Simulation summary

1. gas-phase dissociative ionization e⁻ + GeMe3(tBu) → GeMe2(tBu) + CH3⁺ + 2 e⁻: B2GP-PLYP-D3(BJ)//ωB97X-D3(BJ) (remark: not checked against measurements) thermochemical threshold energy at 0 K 13.16 eV
2. non-crystalline Al$_2$O$_3$ carrying 7.2 OH per nm² of surface, C atom (bonded to 3 H and C) of intact adsorbed RuCpEt(CO)2, surface coverage 0.90 nm⁻²: r²SCAN on r²SCAN+rVV10 geometries (remark: one small patch, and a learned potential made the glass; the surface is metastable, as it has a lower form) Bader charge of C (ground state) -0.05 e, Bader charge of C (with the core hole, counting its charge) -1.11 e, adsorbate's gain of Bader electrons with the core hole (which overstates the charge transfer) 0.05